arsenic vacancy (V_As) in the vicinity of the HfO2/GaAs(110) interface (IF 1, upper (110) GaAs face against HfO2, depth 7.1 Å in GaAs, NN: 4 Ga) was studied in hybrid DFT (HSE06) (remark: one site in one model; one charge is only metastable; this method missed its lab check), where its ET,vert(+2→+1) − EV(GaAs) equals 0.45 eV, its ionic relaxation energy in charge state +1 after a vertical transition from charge state +2 equals 0.78 eV and its ΔQ (+2/+1) equals 11.2 amu^½ Å.